tetragonal Cd₂PAt in #122 / r2SCAN+rVV10 / calculated band gap: 1.11 eV